DFT results

Ge2SeTe (space group P21/m), sheet, 1 layer
functional: HSE06@PBE
conduction band minimum below the vacuum level: 3.50 eV

hexagonal MgZnO$_{2}$ (space group P-6m2), (11-20) facet, 3.5 Å film
functional: PBEsol
conduction band minimum below the vacuum level: 3.31 eV

alpha-quartz BeF2 (space group P3121), (0001) surface, 10.4 Å film
functional: PBE0@PBE
conduction band minimum below the vacuum level: 1.74 eV

theta-Al2O3 (space group C2/m), (100) surface, 17.2 Å film
functional: PBE
conduction band minimum below the vacuum level: 2.50 eV
experiment: Al2O3 (phase not stated): electron affinity = 1.35 eV

AlBN$_{2}$, (11-20)-oriented film, about 7 Å thick, with As for the outermost N
functional: HSE06@PBE
conduction band minimum below the vacuum level: 3.49 eV

tetragonal KMgBi (space group P4/nmm), (100) facet, 9.7 Å film
functional: PBE
conduction band minimum below the vacuum level: 2.89 eV

rhombohedral NaNbO$_{3}$ (space group R3c), (11-20) facet, 11.0 Å film
functional: PBEsol
conduction band minimum below the vacuum level: 3.96 eV

trigonal MoSeTe (space group P3m1), atomically thin sheet, 2 layers
functional: LDA
conduction band minimum below the vacuum level: 3.75 eV

trigonal HgZnSe$_{2}$ (space group P3m1), (11-20) facet, 6.3 Å film
functional: PBE+D3(BJ)
conduction band minimum below the vacuum level: 4.28 eV

GeTe, (11-20)-oriented film, about 10 Å thick, with Pb for the outermost Ge
functional: LDA
conduction band minimum below the vacuum level: 4.13 eV

karrooite (MgTi$_{2}$O$_{5}$) (space group Cmcm), (001) facet, 10.0 Å film
functional: PBEsol
conduction band minimum below the vacuum level: 3.88 eV

orthorhombic tridymite (SiO$_{2}$) (space group C222$_{1}$), (110) facet, 4.3 Å film
functional: PBE
conduction band minimum below the vacuum level: 2.91 eV
experiment: SiO2 (phase not stated): electron affinity = 0.9 eV

orthorhombic CdSb (space group Pbca), (100) facet, 12.8 Å film
functional: PBEsol+D3(BJ)
conduction band minimum below the vacuum level: 4.02 eV

rhombohedral CrCl$_{3}$, atomically thin sheet, 1 layer
functional: LDA
conduction band minimum below the vacuum level: 5.13 eV

rock-salt MgSe (space group Fm-3m), (110) surface, 5.8 Å film
functional: PBE
conduction band minimum below the vacuum level: 4.44 eV

BN (space group F-43m), (110) surface, 11.5 Å film
functional: r2SCAN
conduction band minimum below the vacuum level: 3.85 eV
experiment: BN (cubic, F-43m): electron affinity = -0.3 eV

monoclinic In$_{2}$SeS (space group Cm), atomically thin sheet, 2 layers
functional: PBE0@PBE
remark: doubtful
conduction band minimum below the vacuum level: 4.06 eV

rhombohedral GaS (space group R3m), atomically thin sheet, 3 layers
functional: HSE06@PBE
conduction band minimum below the vacuum level: 3.70 eV

orthorhombic Ga$_{2}$AlAs$_{3}$ (space group Imm2), (010) facet, 6.1 Å film
functional: revTPSS
conduction band minimum below the vacuum level: 4.93 eV

trigonal Ga$_{2}$AlP$_{3}$ (space group P3m1), (11-20) facet, 7.8 Å film
functional: PBE
conduction band minimum below the vacuum level: 4.17 eV

hexagonal InGa$_{2}$P$_{3}$ (space group P6$_{3}$mc), (10-10) facet, 3.4 Å film
functional: r2SCAN
conduction band minimum below the vacuum level: 3.25 eV

rhombohedral PbBrI (space group R3m), atomically thin sheet, 2 layers
functional: LDA
remark: doubtful
conduction band minimum below the vacuum level: 3.90 eV

AlP, (110)-oriented film, about 12 Å thick, with N for the outermost P
functional: r2SCAN
conduction band minimum below the vacuum level: 3.93 eV

cristobalite-type AlPO$_{4}$ (space group I-4), (100) facet, 10.2 Å film
functional: PBE+D3(BJ)
conduction band minimum below the vacuum level: 4.58 eV